Calculated properties

thermal atomic layer deposition of WSi₂ from W(CH₃)₆ followed by Si₂H₆ on the Si-terminated (112) surface of tetragonal WSi₂, doses: 10 Pa for 2 s then 100 Pa for 10 s, with 5 s purges | a mean-field microkinetic model on r²SCAN+rVV10//rev-vdW-DF2 (worse than guessing on published processes) (remark: this model missed its lab check; growth from the precursor alone may be false; the model has no sink for the precursor's carbon, so any that stays limits growth; saturation is unsure, as dense layers rebuild the surface; no growth of WSi2, with solid C favoured; that may be false, as this functional puts deposition too far uphill) | net Si deposition per ALD cycle at 200 °C: 0.026 atoms/nm² | net W deposition per ALD cycle at 200 °C: 0.013 atoms/nm²
thermal ALD of TiSi2 on Si-terminated C54-TiSi2(111) from Ti(CH3CH(CH3)O)4, then SiCl4, then H2, doses: 10 Pa for 2 s then 100 Pa for 10 s then 100 Pa for 10 s, with 5 s purges | a mean-field microkinetic model on r²SCAN+rVV10//rev-vdW-DF2 (worse than guessing on published processes) (remark: this model missed its lab check; the model has no sink for the precursor's carbon, so any that stays limits growth; saturation is unsure, as dense layers rebuild the surface; no growth of TiSi2, with solid SiC favoured; that may be false, as this functional puts deposition too far uphill; not yet steady) | net Si deposition per ALD cycle at 400 °C: 0.015 atoms/nm² | net Ti deposition per ALD cycle at 400 °C: 0.00 atoms/nm²
thermal ALD of TaSi2 on Si-terminated TaSi2(10-12) from Ta(CH3O)5, then SiH2Cl2, doses: 10 Pa for 2 s then 100 Pa for 10 s, with 5 s purges | a mean-field microkinetic model on rev-vdW-DF2 (worse than guessing on published processes) (remark: this model missed its lab check; growth from the precursor alone may be false; the model has no sink for the precursor's carbon, so any that stays limits growth; saturation is unsure, as dense layers rebuild the surface; no growth of TaSi2, with solid SiO2 favoured; that may be false, as this functional puts deposition too far uphill) | net Si deposition per ALD cycle at 300 °C: 0.00 atoms/nm² | net Ta deposition per ALD cycle at 300 °C: 0.00 atoms/nm² | net Si deposition per ALD cycle at 400 °C: 0.019 atoms/nm² | net Ta deposition per ALD cycle at 400 °C: 0.0097 atoms/nm²